Simulation summary

According to vdW-DF-C09, Rb2PbSb2 in Ibam (remark: without LO-TO splitting) has a highest-frequency Γ mode without LO–TO splitting of 150 cm⁻¹. According to GGA-PBEsol, MgHfN2 in R-3m (remark: without LO-TO splitting) has a highest-frequency Γ mode without LO–TO splitting of 643 cm⁻¹.